stannite-type Cu2GeTe4Zn; HSE06 (remark: doubtful); calculated widest gap near the Fermi level 0.457 eV; calculated gap between filled and empty levels 0.457 eV
PtTa (P4/nmm); r2SCAN+rVV10; density of states within about 0.4 eV of the Fermi level 0.454 states/eV per atom
K2S2Sc2SeTe (Cm); PBEsol; volume 25.2 Å³ per atom
NaSrBO3 (sodium strontium orthoborate) (P21/c), lead on the sodium site, substitution level 1/8; HSE06; calculated widest gap near the Fermi level 3.060 eV; calculated gap between filled and empty levels 1.478 eV; net spin moment of the cell 1 μB; largest spin moment on one atom 0.161 μB
Bi3BrO4 (P4/mmm), neutral bismuth interstitial, 32-atom cell, chemical potentials of the pure elements; MACE-MPA-0+D3(BJ) (machine-learned potential); formation energy 4.79 eV
Al7Cu2Sc3 (C2/m); OFR2; density of states within about 0.4 eV of the Fermi level 0.407 states/eV per atom
F6Ge2Pb (C2/m), neutral lead interstitial, 36-atom cell, chemical potentials of the pure elements; PBEsol; formation energy 2.96 eV
Sr2AlNbO6 (strontium aluminum niobate) (Fm-3m), selenium on the aluminum site, substitution level 1/4; r2SCAN-L; calculated widest gap near the Fermi level 2.561 eV; calculated gap between filled and empty levels 0.000 eV
Ge6Ta3V7 (P-62m); HSE06; density of states within about 0.4 eV of the Fermi level 0.419 states/eV per atom
Mg4PdAl (I422), (100) surface, 16.8 Å film; LDA; work function 3.69 eV
C4TiVZr2(11-20) (R3m), thickness t = 6.3 Å; PBEsol; work function 3.40 eV
MgZr2N (R3m); r2SCAN+rVV10; density of states within about 0.4 eV of the Fermi level 0.572 states/eV per atom